- (111) fluorite-type cobaltous fluoride surface, F-terminated, with Co beneath, from the bulk band edges: r²SCAN+U VBM depth below vacuum 7.75 eV
- (11-1) AgInSeS surface (Cc, No. 9), S-terminated, with In beneath, from the bulk band edges: r²SCAN+rVV10 VBM depth below vacuum 5.90 eV
- (001) Sc2Mg2Ag surface (I4/mmm, No. 139), Mg-terminated, with Sc beneath: r²SCAN outward relaxation of surface Mg atoms relative to the slab center -0.02 Å
- (100) ScMnRh2 surface (P4/mmm, No. 123), ScRh-terminated, with MnRh beneath: r²SCAN vacuum work function 4.11 eV